{"formula": "OH-terminated α-cristobalite SiO2(101) bearing 4.9 single Si–OH groups per square nanometer", "case": "C atom (in a molecule with no bond to the surface; bonded to 2 H and 2 C; one of 2 alike) of intact adsorbed BuNH2, coverage 0.61 × 10¹⁴ cm⁻²", "xc": "r²SCAN ΔSCF on r²SCAN+rVV10 geometries", "remark": "not checked against measurements", "core-level C 1s binding-energy shift (relative to C bonded to 2 H and 2 C in gaseous BuNH2, a mean over 2 such atoms) [eV]": -0.26, "initial-state part of the C 1s shift (relative to C bonded to 2 H and 2 C in gaseous BuNH2, a mean over 2 such atoms) [eV]": 0.37, "final-state (screening) part of the C 1s shift (relative to C bonded to 2 H and 2 C in gaseous BuNH2, a mean over 2 such atoms) [eV]": -0.63}
{"formula": "hydroxylated (-111) surface of monoclinic HfO2 with 2.3 terminal and 2.3 bridging OH groups per nm²", "case": "C atom (in C8H13HfO; bonded to 3 H and C) of the adsorbed product of the step O-H* + Hf(MeCp)2Me(OMe) → O-Hf(MeCp)Me(OMe)* + MeCpH, coverage 0.76 × 10¹⁴ cm⁻²", "xc": "r²SCAN ΔSCF on r²SCAN+rVV10 geometries", "remark": "not checked against measurements; the product may have lower forms", "core-level C 1s binding-energy shift (relative to C bonded to 3 H and C in gaseous Hf(MeCp)2Me(OMe)) [eV]": -0.34, "initial-state part of the C 1s shift (relative to C bonded to 3 H and C in gaseous Hf(MeCp)2Me(OMe)) [eV]": 0.46}
{"formula": "bare a-Al2O3 surface", "case": "C atom (in C2H5S; bonded to 3 H and C) of reacted EtSH (split into C2H5S (on Al) and H (on O)), coverage 0.90 × 10¹⁴ cm⁻²", "xc": "r²SCAN ΔSCF on r²SCAN+rVV10 geometries", "remark": "not checked against measurements; one small patch, and a learned potential made the glass; other products may be lower", "core-level C 1s binding-energy shift (relative to C bonded to 3 H and C in gaseous EtSH) [eV]": -1.13, "initial-state part of the C 1s shift (relative to C bonded to 3 H and C in gaseous EtSH) [eV]": -0.22, "final-state (screening) part of the C 1s shift (relative to C bonded to 3 H and C in gaseous EtSH) [eV]": -0.91}